DFT-r2SCAN run on Au4CuIn (Cmmm) finished: density = 15.49 g/cm³, mean distance to the nearest neighbour = 2.786 Å, lattice constant a = 4.800 Å, lattice constant b = 9.109 Å, lattice constant c = 4.738 Å, mean distance from Cu to its 10 nearest neighbours = 2.853 Å
DFT-HSE06 run on SnSeS (Pc, no. 7), 2 + 2 superlattice finished: density = 4.012 g/cm³, mean distance to the nearest neighbour = 2.448 Å, lattice constant a = 6.657 Å, lattice constant b = 8.693 Å, lattice constant c = 6.640 Å, β of the conventional cell = 98.15 °
DFT-PBEsol run on ZrPt (Cmcm, no. 63) finished: density = 12.73 g/cm³, mean distance to the nearest neighbour = 2.755 Å, lattice constant a = 3.386 Å, lattice constant b = 10.31 Å, lattice constant c = 4.278 Å, mean distance from Pt to its 9 nearest neighbours = 2.827 Å
DFT-r2SCAN run on LuScCu₂Si₂ (P6̄m2, no. 187), 2 + 2 superlattice finished: density = 6.703 g/cm³, mean distance to the nearest neighbour = 2.524 Å, lattice constant a = 4.060 Å, lattice constant c = 13.99 Å, mean distance from Lu to its 12 nearest neighbours = 2.991 Å, mean distance from Sc to its 12 nearest neighbours = 2.862 Å
DFT-r2SCAN run on ScAlTe2 (P-6m2), 2 + 2 superlattice finished: density = 5.066 g/cm³, mean distance to the nearest neighbour = 2.941 Å, lattice constant a = 4.080 Å, lattice constant c = 14.88 Å, mean distance from Sc to its 6 nearest neighbours = 2.944 Å, mean distance from Al to its 6 nearest neighbours = 3.062 Å
DFT-r2SCAN run on HfZrAl (Amm2, no. 38), 1 + 1 superlattice finished: density = 8.090 g/cm³, mean distance to the nearest neighbour = 2.967 Å, lattice constant a = 4.970 Å, lattice constant b = 3.198 Å, lattice constant c = 15.33 Å, mean distance from Hf to its 12 nearest neighbours = 3.069 Å
DFT-r2SCAN run on Mg₂TaPd₃ (P4/mmm, no. 123) finished: density = 9.651 g/cm³, mean distance to the nearest neighbour = 2.754 Å, mean distance from Pd to its 12 nearest neighbours = 2.820 Å
DFT-r2SCAN run on RhLiZnGa (P1̄, no. 2), 2 + 2 superlattice finished: density = 7.367 g/cm³, mean distance to the nearest neighbour = 2.470 Å, lattice constant a = 4.955 Å, lattice constant b = 5.315 Å, lattice constant c = 8.441 Å, mean distance from Zn to its 11 nearest neighbours = 2.685 Å